Computed values

CaFeTaO5 (C2/c) was studied in PBEsol, where its optical absorption threshold at 10 per micron equals 2.462 eV, its optical reflectivity at a wavelength of 589 nm equals 21.45 %, its refractive index at a wavelength of 589 nm equals 2.706, its extinction coefficient at 589 nm equals 0.216, its refractive index at a wavelength of 193 nm equals 1.706 and its extinction coefficient at 193 nm equals 1.251. Within r2SCAN, a substitutional bismuth impurity at the zirconium site (BiZr) in a sheet of HfZrSnSe6 (substitution level 1/4) is found to have a WF of 6.28 eV. As measured, CdSiAs2 (I-42d) has a band gap of 1.55 eV (chalcopyrite, at Γ). Within WC, chalcopyrite CdSiAs2 is found to have a calculated bandgap of 0.54 eV. Ge7Sb (R3m) was studied in r2SCAN, where its calculated bandgap equals 0.00 eV. Within r2SCAN, a substitutional lithium impurity at the copper site (LiCu) (site 2 of 2) in Zr2PdNiCu2In2 (P-4m2) (substitution level 1/8) is found to have a lattice parameter along the a axis of 4.513 angstrom, a lattice constant c of 6.478 angstrom, an avg. dopant–NN distance (8 neighbors) of 2.836 angstrom and a volumetric strain based on volume per atom of 0.231 %. HfNH(110) (F-43m) (5.2 Å thick film) was studied in sX-LDA, where its valence band maximum below the vacuum level equals 5.29 eV. Within HSE06, Na3LaCl6(11-20) (R-3) (7.0 Å thick film) is found to have an average distance from each atom to its closest neighbor of 2.714 angstrom, a distance between the top and bottom atomic planes of the slab of 5.157 angstrom and a min. internuclear distance of 2.672 angstrom. Within HLE17, a substitutional iron impurity at the silicon site (FeSi) in ZnIn2SiO6 (R-3) (substitution level 1/4) is found to have a net spin magnetic moment per cell of 2.008 μ_B and a highest spin magnetic moment among all atomic sites of 1.967 μ_B.